DFT results

r2SCAN meta-GGA predicts that BaIn6Ga2 (P4/mmm, #123) has an average volume per atom of 26.3 Å^3/atom. DFT (PBEsol) predicts that Ba3Sr3Sn2Te8 (Pm, #6) has an average volume per atom of 37.7 Å^3/atom. r2SCAN meta-GGA predicts that Cu2HgGeS2Te2 (Fmm2) has an average volume per atom of 24.2 Å^3/atom. PET-OMat-S (machine-learned potential) predicts that Pb4CdS2Se3 (Cm, #8) has an average volume per atom of 27.5 Å^3/atom.